Computed values

r2SCAN+rVV10 with HSE06 band edges predicts that a C2/m Gd$_3$BiO$_3$ (20-1)/I4/mcm BaTe$_2$ (101) junction (remark: 4f levels left out) has a valence band step from BaTe$_2$ to Gd$_3$BiO$_3$ of 0.57 eV and a conduction band step from BaTe$_2$ to Gd$_3$BiO$_3$ of 0.12 eV.
r2SCAN+rVV10 predicts that a film of Cmcm ScGe (010) on Pnma CaTiO$_3$ (010) (remark: this method failed a lab check: work of separation) has a work of separation per unit area of 2.73 J/m².
r²SCAN gives the Ba/amorphous ZrO$_2$ interface (remark: a learned potential made the glass) a vacuum WF of the gate electrode with the dielectric removed of 2.359 eV.
r²SCAN gives GdSi on SiGe(110) a γ$_{int}$ of 0.78 J/m².